{"compound": "BaCaCuGa intermetallic", "space_group": "R3m, rhombohedral", "method": "SOGGA11", "near-Fermi-level density of states (DOS, window half-width ≈ 0.2 eV) [states/eV per atom]": 0.770, "average Fermi velocity [10⁵ m/s]": 2.683}
{"compound": "lanthanum copper germanide (LaCuGe₃)", "space_group": "I4mm, tetragonal", "method": "PBEsol", "near-Fermi-level density of states (DOS, window half-width ≈ 0.2 eV) [states/eV per atom]": 0.356, "direction-averaged Drude plasma frequency [eV]": 5.692, "unscreened plasma energy in the basal plane [eV]": 6.673, "unscreened plasma frequency along c [eV]": 2.853, "(ρλ)_avg over directions [10⁻¹⁶ Ω m²]": 13.40, "(ρλ)_ab [10⁻¹⁶ Ω m²]": 10.04}